Calculated properties

LC-ωPBE-D3(BJ)/SMD//B3LYP-D4 run on aqueous HF/H₃O⁺ cleavage of the Ge–Ge bond in Ge(OH)₃–GeH₃, a cluster model for germanium, associative mechanism, 3 additional explicit waters, preformed etchant complex at 1 mol/L (remark: this method missed its lab check; the change with temperature is unreliable; ωB97M-V's barriers for Ge and SiGe are far above those from measured etch rates) finished: log10 of the Eyring rate per bond in s⁻¹ (80 °C, 1 mol/L of preassociated etchant) = -17.8
LC-ωPBE-D3(BJ)/SMD//B3LYP-D4 run on aqueous hydrolysis of Si(OH)₃-OH at the Si–O linkage, 1 further explicit water, in pure water, associative path (remark: this method missed its lab check; the change with temperature is unreliable) finished: log10 of the Eyring rate per bond in s⁻¹ (80 °C, in pure water) = -4.0, log10 of the Eyring rate per bond in s⁻¹ (160 °C, in pure water) = -2.4
LC-ωPBE-D3(BJ)/SMD//B3LYP-D4 run on aqueous-phase scission of the aluminum–phosphorus bond in Al(OH)₂(H₂O)-PH₂ (a molecular model for AlP) by HF, 1 M etchant, 3 more waters treated explicitly, bond from the metal to the incoming group forms first (remark: this method missed its lab check; the change with temperature is unreliable; the metal has fewer neighbors than in many solids, so may react far more easily than its film; the metal may hold too few waters; ωB97M-V's barriers on metals are below measured ones) finished: log10 of the Eyring rate per bond in s⁻¹ (80 °C, 1 mol/L of etchant) = 7.3
ωB97M-V/C-PCM//B3LYP-D4 run on cleavage of the Sn–O bond in the tin-oxo resist model cluster Sn(CH₃)₂(OH)-OSn(OH)₂CH₃ by aqueous HF, 1 M etchant, 3 more waters treated explicitly, bond from the metal to the incoming group forms first (remark: this method missed its lab check; the change with temperature is unreliable; the metal has fewer neighbors than in many solids, so may react far more easily than its film; the metal may hold too few waters; ωB97M-V's barriers on metals are below measured ones; forms with a further bridge, which can be much lower, were left out) finished: log10 of the Eyring rate per bond in s⁻¹ (80 °C, 1 mol/L of etchant) = 7.7
ωB97M-V/C-PCM//B3LYP-D4 run on the aqueous cleavage of the Si-O bond of Si(OH)2-O in the ring Si(OH)2O(SiH2O)2 (a cluster model of strained SiO2) by H2F3⁻, 3 further explicit waters, etchant at 1 mol/L, associative path (remark: this method missed its lab check; the change with temperature is unreliable) finished: log10 of the Eyring rate per bond in s⁻¹ (80 °C, 1 mol/L of etchant) = 2.0
ωB97M-V/C-PCM//B3LYP-D4 run on Si-H cleavage, SiH(CH₃)₂-H cluster for H-rich SiC or SiCO, HF₂⁻, aqueous, 3 extra explicit H2O, [etchant] = 1 M, direct route, no adduct (remark: this method missed its lab check; the change with temperature is unreliable) finished: log10 of the Eyring rate per bond in s⁻¹ (80 °C, 1 mol/L of etchant) = -2.1
r2SCAN-D4/SMD//B3LYP-D4 run on aqueous cleavage of the Ge-H bond of GeH2(GeH3)-H (a cluster model of germanium) by F⁻ with NH4⁺, adduct-free direct pathway, 1 M etchant as a preformed complex, 3 added explicit waters (remark: this method missed its lab check; the change with temperature is unreliable; ωB97M-V's barriers for Ge and SiGe are far above those from measured etch rates) finished: log10 of the Eyring rate per bond in s⁻¹ (80 °C, 1 mol/L of preassociated etchant) = -8.0
DLPNO-CCSD(T)/CBS//B3LYP-D4 plus ωB97M-V/SMD solvation run on the aqueous cleavage of the Si-Si bond of SiH(SiH3)2-SiH3 (a cluster model of silicon) by OH⁻, 3 further explicit waters, etchant at 1 mol/L, associative path (remark: this method missed its lab check; the change with temperature is unreliable) finished: log10 of the Eyring rate per bond in s⁻¹ (80 °C, 1 mol/L of etchant) = 2.0
LC-ωPBE-D3(BJ)/SMD//B3LYP-D4 run on rupture of the Si–N linkage of Si(NHSiH₃)(OH)₂-NHSiH₃, a molecular model of silicon nitride, by HF together with H₃PO₄ in aqueous medium, associative mechanism, 3 additional explicit waters, preformed etchant complex at 1 mol/L (remark: this method missed its lab check; the change with temperature is unreliable; ωB97M-V's Si-N barriers are far below those from measured etch rates) finished: log10 of the Eyring rate per bond in s⁻¹ (80 °C, 1 mol/L of preassociated etchant) = 5.2, log10 of the Eyring rate per bond in s⁻¹ (160 °C, 1 mol/L of preassociated etchant) = 4.5
LC-ωPBE-D3(BJ)/SMD//B3LYP-D4 run on Si–O bond cleavage in the silicon oxynitride cluster model Si(NH₂)₃-OSiH₃ by H₃PO₄ together with H₃O⁺ in aqueous solution, associative mechanism, 3 additional explicit waters, preformed etchant complex at 1 mol/L (remark: this method missed its lab check; the change with temperature is unreliable; probably overstates the barrier, as another protonated group would leave first) finished: log10 of the Eyring rate per bond in s⁻¹ (80 °C, 1 mol/L of preassociated etchant) = 1.5, log10 of the Eyring rate per bond in s⁻¹ (160 °C, 1 mol/L of preassociated etchant) = 3.6
PBE0-D3(BJ)/SMD//B3LYP-D4 run on cleavage of the Si–N bond of the silicon nitride cluster model Si(OH)₃-NHSi(NH₂)₃ by HF in aqueous solution, microsolvated by 3 extra waters, 1 mol/L etchant, associative route (remark: this method missed its lab check; the change with temperature is unreliable; ωB97M-V's Si-N barriers are far below those from measured etch rates) finished: log10 of the Eyring rate per bond in s⁻¹ (80 °C, 1 mol/L of etchant) = 4.5
PBE0-D3(BJ)/SMD//B3LYP-D4 run on the aqueous cleavage of the Si-O bond of Si(OSiH3)F2-OSiH3 (a cluster model of SiO2) by acid hydrolysis with H3O⁺, 1 further explicit water, etchant at 1 mol/L, associative path (remark: this method missed its lab check; the change with temperature is unreliable; with so few waters the barrier may be far off) finished: log10 of the Eyring rate per bond in s⁻¹ (80 °C, 1 mol/L of etchant) = -4.6, log10 of the Eyring rate per bond in s⁻¹ (160 °C, 1 mol/L of etchant) = -2.9
ωB97M-V/C-PCM//B3LYP-D4 run on peracetic acid (PAA) oxidation of the Si–Si bond of the Si model cluster Si(OH)₃–SiF₃ in aqueous solution, 3 more waters included explicitly, 1 mol dm⁻³ etchant, oxidation proceeds stepwise (remark: this method missed its lab check; the change with temperature is unreliable) finished: log10 of the Eyring rate per bond in s⁻¹ (80 °C, 1 mol/L of etchant) = 5.2
ωB97M-V/C-PCM//B3LYP-D4 run on oxidation of the Si-Si bond in the SiH₃-SiH₃ cluster (a model for silicon) by the HO₂⁻ anion in aqueous medium, no additional explicit water molecules, 1 M etchant, stepwise oxidation (remark: this method missed its lab check; the change with temperature is unreliable; with so few waters the barrier may be far off) finished: log10 of the Eyring rate per bond in s⁻¹ (80 °C, 1 mol/L of etchant) = 7.1
PBE0-D3(BJ)/SMD//B3LYP-D4 run on HF-induced Si-H bond rupture in the SiH(GeH₃)₂-H cluster of SiGe, with H₃O⁺, in water, adduct-free direct pathway, 1 M etchant as a preformed complex, 3 added explicit waters (remark: this method missed its lab check; the change with temperature is unreliable) finished: log10 of the Eyring rate per bond in s⁻¹ (80 °C, 1 mol/L of preassociated etchant) = -3.0
LC-ωPBE-D3(BJ)/SMD//B3LYP-D4 run on the aqueous cleavage of the Si-C bond of Si(OH)3-CH2F (a cluster model of a low-k film, as made or after a plasma) by HF2⁻, 3 further explicit waters, etchant at 1 mol/L, associative path (remark: this method missed its lab check; the change with temperature is unreliable; B3LYP-D4 and ωB97M-V disagree, so the saddle may be misplaced) finished: log10 of the Eyring rate per bond in s⁻¹ (80 °C, 1 mol/L of etchant) = -9.7
DLPNO-CCSD(T)/CBS//B3LYP-D4 plus ωB97M-V/SMD solvation run on F⁻-induced Si–N bond scission in Si(NH₂)₂(OH)-NHSiH₃ (a cluster representing silicon nitride) in water, +1 explicit H2O, [etchant] = 1 M, associative route (remark: this method missed its lab check; the change with temperature is unreliable; with so few waters the barrier may be far off; ωB97M-V's Si-N barriers are far below those from measured etch rates) finished: log10 of the Eyring rate per bond in s⁻¹ (80 °C, 1 mol/L of etchant) = 4.9
LC-ωPBE-D3(BJ)/SMD//B3LYP-D4 run on silicon oxidation by aqueous H₂O₂ in the cluster approximation (Si-Si bond of Si(OH)₃-Si(SiH₃)₃), 3 more waters included explicitly, 1 mol dm⁻³ etchant, oxidation proceeds stepwise (remark: this method missed its lab check; the change with temperature is unreliable) finished: log10 of the Eyring rate per bond in s⁻¹ (80 °C, 1 mol/L of etchant) = -5.8
LC-ωPBE-D3(BJ)/SMD//B3LYP-D4 run on aqueous-phase Si–Br bond breaking by F⁻ attack on a Si(SiH₃)₃–Br cluster representing silicon after halogen etching, microsolvated by 2 extra waters, 1 mol/L etchant, associative route (remark: this method missed its lab check; the change with temperature is unreliable; rough, as its top isn't a saddle) finished: log10 of the Eyring rate per bond in s⁻¹ (80 °C, 1 mol/L of etchant) = 6.9
PBE0-D3(BJ)/SMD//B3LYP-D4 run on cleavage of the Si–N bond of the silicon nitride cluster model SiF₃-NHSiF₃ by HF in aqueous solution, microsolvated by 3 extra waters, 1 mol/L etchant, associative route (remark: this method missed its lab check; the change with temperature is unreliable; ωB97M-V's Si-N barriers are far below those from measured etch rates) finished: log10 of the Eyring rate per bond in s⁻¹ (80 °C, 1 mol/L of etchant) = 7.3
LC-ωPBE-D3(BJ)/SMD//B3LYP-D4 run on Zr–O bond cleavage in the zirconium silicate cluster model Zr(OSiH₃)₂(OH)–OSiH₃ by HF with H₃O⁺ in aqueous solution, 3 extra explicit H2O, [preassociated etchant] = 1 M, via initial coordination of the entering group to the metal (remark: this method missed its lab check; the change with temperature is unreliable; the metal has fewer neighbors than in many solids, so may react far more easily than its film; the metal may hold too few waters; ωB97M-V's barriers on metals are below measured ones; forms with a further bridge, which can be much lower, were left out) finished: log10 of the Eyring rate per bond in s⁻¹ (80 °C, 1 mol/L of preassociated etchant) = 7.6
LC-ωPBE-D3(BJ)/SMD//B3LYP-D4 run on the aqueous cleavage of the Si-O bond of Si(SiH3)3-OH (a cluster model of silicon) by F⁻, 3 further explicit waters, etchant at 1 mol/L, associative path (remark: this method missed its lab check; the change with temperature is unreliable; rough, as its top isn't a saddle) finished: log10 of the Eyring rate per bond in s⁻¹ (80 °C, 1 mol/L of etchant) = -2.3
r2SCAN-D4/SMD//B3LYP-D4 run on the aqueous cleavage of the Si-H bond of SiH(CH3)2-H (a cluster model of hydrogen-rich SiC or SiCO) by OH⁻, 3 further explicit waters, etchant at 1 mol/L, associative path (remark: this method missed its lab check; the change with temperature is unreliable) finished: log10 of the Eyring rate per bond in s⁻¹ (80 °C, 1 mol/L of etchant) = 0.7
ωB97M-V/C-PCM//B3LYP-D4 run on aqueous oxidation of the Ge-Si bond of Ge(OH)-Si at a corner of a ten-atom cage cut from silicon and capped with H, as on a (111) face, with Si elsewhere (a cluster model of SiGe) by H2O2, 3 more waters included explicitly, 1 mol dm⁻³ etchant, oxidation proceeds stepwise (remark: this method missed its lab check; the change with temperature is unreliable; ωB97M-V's barriers for Ge and SiGe are far above those from measured etch rates) finished: log10 of the Eyring rate per bond in s⁻¹ (80 °C, 1 mol/L of etchant) = -1.3
PBE0-D3(BJ)/SMD//B3LYP-D4 run on F⁻-assisted Si–Ge bond oxidation by H₂O₂ in water for the SiH(OH)₂-GeH₃ cluster model of SiGe, 3 extra explicit H2O, preassociated etchant at 1 mol/L, multistep oxidation (remark: this method missed its lab check; the change with temperature is unreliable; ωB97M-V's barriers for Ge and SiGe are far above those from measured etch rates) finished: log10 of the Eyring rate per bond in s⁻¹ (80 °C, 1 mol/L of preassociated etchant) = 5.1
PBE0-D3(BJ)/SMD//B3LYP-D4 run on H₃PO₄-aided aqueous reaction of water with the SiO₂ model cluster Si(OSiH₃)₂(OH)-OH that breaks the Si–O bond, microsolvated by 3 extra waters, 1 mol/L etchant, associative route (remark: this method missed its lab check; the change with temperature is unreliable) finished: log10 of the Eyring rate per bond in s⁻¹ (80 °C, 1 mol/L of etchant) = -0.3, log10 of the Eyring rate per bond in s⁻¹ (160 °C, 1 mol/L of etchant) = 0.1
PBE0-D3(BJ)/SMD//B3LYP-D4 run on aqueous cleavage of the Si-Si bond of SiH2-SiH2 in the ring SiH2(SiH2)5 (a cluster model of amorphous silicon) by HF, microsolvated by 3 extra waters, 1 mol/L etchant, associative route (remark: this method missed its lab check; the change with temperature is unreliable) finished: log10 of the Eyring rate per bond in s⁻¹ (80 °C, 1 mol/L of etchant) = -4.1
PBE0-D3(BJ)/SMD//B3LYP-D4 run on pure-water hydrolysis of Si-O in Si(CH₂NH₂)(OH)₂-OSiH₃, a cluster model of a low-κ film or a silane monolayer, 3 additional explicit water molecules, pure water, associative mechanism (remark: this method missed its lab check; the change with temperature is unreliable) finished: log10 of the Eyring rate per bond in s⁻¹ (160 °C, in pure water) = 4.6
r2SCAN-D4/SMD//B3LYP-D4 run on the aqueous cleavage of the Si-N bond of Si(NH2)(OH)2-NH2 (a cluster model of silicon nitride) by F⁻ with NH4⁺, 3 further explicit waters, etchant at 1 mol/L, its parts already together, associative path (remark: this method missed its lab check; the change with temperature is unreliable; ωB97M-V's Si-N barriers are far below those from measured etch rates) finished: log10 of the Eyring rate per bond in s⁻¹ (80 °C, 1 mol/L of preassociated etchant) = 6.1
LC-ωPBE-D3(BJ)/SMD//B3LYP-D4 run on aqueous-phase hydrolysis of the Si-O linkage by H₃O⁺ in the Si(OH)F₂-OSiH₃ cluster representing SiO₂, microsolvated by 6 extra waters, 1 mol/L etchant, associative route (remark: this method missed its lab check; the change with temperature is unreliable; probably too high, as the hydronium must stay beside the bond) finished: log10 of the Eyring rate per bond in s⁻¹ (80 °C, 1 mol/L of etchant) = 2.0, log10 of the Eyring rate per bond in s⁻¹ (160 °C, 1 mol/L of etchant) = 2.0
LC-ωPBE-D3(BJ)/SMD//B3LYP-D4 run on wet-etch step in which aqueous OH⁻ and N(CH₃)₄⁺ together break the Si-O bond of the SiO₂ model Si(OSiH₃)(OH)F-OSiH₃, associative mechanism, 3 additional explicit waters, preformed etchant complex at 1 mol/L (remark: this method missed its lab check; the change with temperature is unreliable) finished: log10 of the Eyring rate per bond in s⁻¹ (80 °C, 1 mol/L of preassociated etchant) = 3.3
PBE0-D3(BJ)/SMD//B3LYP-D4 run on peroxyacetic acid oxidation of the Ge-Ge bond in GeH(GeH₃)(SiH₃)-GeH₃, a cluster model of SiGe, in water, oxidation by a one-step mechanism, 1 mol dm⁻³ etchant, 3 explicit water molecules added (remark: this method missed its lab check; B3LYP-D4 and ωB97M-V disagree, so the saddle may be misplaced; ωB97M-V's barriers for Ge and SiGe are far above those from measured etch rates) finished: log10 of the Eyring rate per bond in s⁻¹ (25 °C, 1 mol/L of etchant) = -9.9